Simulation summary

Within r2SCAN+rVV10//rev-vdW-DF2, the reaction CHC(CH)N* → CHCCH* + N* on Si-terminated CoSi2(111) precovered with 16.1 Si per nm² (1.12 nm² cell) (remark: the same calculation in rev-vdW-DF2 missed its lab check on clean surfaces' barriers; the surface itself rearranges; the products may have a lower form, or attract) is found to have a reverse activation barrier from the separately adsorbed products of 1.29 eV.
Zn on Si's site in Si2N2O (space group Cmc21) (charge -1, spin 1/2, about C1 symmetry, nucleus: Si with 1 O at 1.62 Å and 3 N at 1.71 to 1.73 Å, 1.73 Å from the atom with the most spin, the higher in isotropic coupling's size of 2 such) was studied in r2SCAN on HSE06 geometries (remark: the isotropic part lacks core polarization), where its ²⁹Si isotropic hyperfine coupling constant equals 30.2 MHz and its anisotropic ²⁹Si hyperfine constant b (A∥ = a + 2b) equals -0.36 MHz.
a single Cu atom adsorbed on a pseudomorphic Re bilayer on Ru(0001) was studied in transition-state theory on RPBE with r2SCAN+rVV10's prefactor (remark: not checked against measurements; the added element's arrangement is assumed; only a scale, as the barrier is under 3 kT), where its site-to-site jump frequency per path along the easiest direction at 250 °C equals 1.2e+11 s⁻¹ and its site-to-site jump frequency per path along the easiest direction at 400 °C equals 2.2e+11 s⁻¹.
Within PBE0-D3(BJ)//ωB97X-D3(BJ), the unimolecular decomposition of InH(NH₂)(g) to In(NH₂)(g) and H(g) (remark: not checked against measurements) is found to have a bond dissociation energy (BDE) at 0 K of 1.06 eV.
Within r2SCAN meta-GGA, the Σ27 (115)[1-10] symmetric tilt grain boundary in diamond-cubic Ge is found to have a distance of closest approach between Ge atoms of 2.42 Å.
Within r2SCAN-D4//ωB97X-D3(BJ), gaseous SiH2I2 (name: diiodosilane) (remark: this method's mean absolute error is over its lab check's limit) is found to have an ionisation energy (vertical) of 9.25 eV.
the reaction CHCHCO* + O* → CCHCO* + OH* on the Co(0001) surface was studied in harmonic transition-state theory on RPBE//rev-vdW-DF2, where its log10 of the forward rate constant in s⁻¹ at 200 °C, per site at unit coverages equals 0.9, its log10 of the forward rate constant in s⁻¹ at 300 °C, per site at unit coverages equals 3.1, its log10 of the forward rate constant in s⁻¹ at 400 °C, per site at unit coverages equals 4.6 and its log10(k_rev/s⁻¹) at 300 °C, per site at unit coverages equals 5.9.
Within LC-ωPBE-D3(BJ)/SMD//B3LYP-D4 with no outer waters, the aqueous conversion of [Fe(NO3)2(H2O)4]⁺ (octahedral, sextet, ligand bound by 2 O) to [Fe(NO3)2(H2O)3]⁺ (pentagonal bipyramidal, sextet, ligand bound by 4 O) (balanced by liquid water; ligand, in any protonation state: nitrate) (remark: not checked against measurements) is found to have a ΔG° at 25 °C of -22.0 kJ/mol.
Within dielectric-dependent range-separated hybrid r2SCAN, Br_N defect in a freestanding h-BN monolayer (remark: a further charge may be stable) is found to have a lowest-energy charge state for a mid-gap Fermi level of 0.00 e, an upper end of the range of stable charges of 2 e and a most negative stable charge state of -1 e.
Within ωB97M-V//ωB97X-D3(BJ), gaseous SiH2FI (name: fluoroiodosilane) is found to have a Si 3p character of the excess-electron orbital in the relaxed anion of 44 %, an I 5p character of the excess-electron orbital in the relaxed anion of 25 %, a Si 3s character of the excess-electron orbital in the relaxed anion of 18 %, a F 2p character of the excess-electron orbital in the relaxed anion of 6 % and a root-mean-square (RMS) radius of the orbital occupied by the extra electron in the geometry-optimized anion of 2.1 Å.
Cl_O in a-InGaZnO₄ (cooling rate 270 K/ps) (former O site (originally 3 × Zn at 1.89/1.95/2.10 Å, 1 × In at 2.17 Å), EF at CB edge, vs. 1/2 Cl₂ and 1/2 O₂) was studied in r2SCAN meta-GGA (remark: a learned potential made the glass; not checked against measurements; one site in one model; includes a lasting rearrangement of the glass), where its energy of formation for charge state +1 equals 0.66 eV and its energy of formation for charge state -1 equals 1.84 eV.
Within PBE0-D3(BJ)/SMD//B3LYP-D4, Ge–Ge bond cleavage in GeH(SiH₃)₂-GeH₃ (SiGe cluster model) by H2O in aqueous solution (+3 explicit H2O, pure H2O, direct, no adduct) (remark: this method missed its lab check; ωB97M-V's barriers for Ge and SiGe are far above those from measured etch rates) is found to have a ΔG‡ at 25 °C (maximum rise in G from the reactants or any prior minimum) of 184.9 kJ/mol and a log10 of the pseudo-first-order Eyring rate constant per bond in s⁻¹ at 25 °C in pure water of -19.6.
The ligand transfer F* + SiHCl(CH3)2 → Cl* + SiHF(CH3)2, which hands Cl to a top Hf atom (originally bonded to 6 F) on amorphous HfF₄ (lateral cell area of 1.39 nm²) was studied in transition-state theory on RPBE//r2SCAN+rVV10 (remark: r2SCAN+rVV10 missed its lab check on barriers; one site of one small amorphous model), where its common logarithm of the reaction frequency per free site in s⁻¹ at 150 °C, gas supplied at 1 Torr equals -9.7, its common logarithm of the reaction frequency per free site in s⁻¹ at 250 °C, gas supplied at 1 Torr equals -7.9 and its common logarithm of the reaction frequency per free site in s⁻¹ at 350 °C, gas supplied at 1 Torr equals -6.5.
Within LC-ωPBE-D3(BJ)/SMD//B3LYP-D4, the H₃PO₄-assisted Si-O hydrolysis step in aqueous etching of SiO₂ (modeled by the Si(OH)₂F-OSiH₃ cluster) (associative attack at 1 molar etchant, with 3 more water molecules included explicitly) (remark: this method missed its lab check) is found to have a free energy of the pre-reaction complex with respect to the isolated reactants at 25 °C of 29.1 kJ/mol, an activation free energy from the separated reactants to the first transition state (Si–O bond formation) at 25 °C of 52.8 kJ/mol, a free-energy difference at 25 °C (first intermediate, an adduct, minus separated reactants) of 46.6 kJ/mol, a ΔG of TS2 vs. separated reactants (H transfer, 25 °C) of 44.3 kJ/mol, a second-intermediate free energy referenced to the free reactants (adduct, 25 °C) of 45.7 kJ/mol and a TS3 free energy referenced to the free reactants (H transfer, 25 °C) of 48.1 kJ/mol.
The reaction O-H* + HfCp2Cl2 → O-Hf(C5H5)2Cl* + HCl (HfCp2Cl2 = dichlorobis(cyclopentadienyl)hafnium) on amorphous Al₂O₃ with 7.2 OH/nm² (lateral cell area: 1.11 nm²) was studied in HSE06-D3(BJ)//r2SCAN+rVV10 (remark: not checked against measurements; one patch of a glass that a learned potential made; the slab has a lower form), where its reaction energy from the separated reactants to the adsorbed products equals -1.02 eV, its reaction energy from the separated reactants to the separated products equals -0.72 eV and its desorption energy of the gaseous by-product equals 0.30 eV.
Within DD-RSH-CAM, a Feᵢ center in B-tantalum pentoxide (remark: a lower state may be missing; a further charge may be stable; the carriers may be the host's own; a charge may not be stable; this method missed its lab check) is found to have a q_max (stable charge states) of 6 e.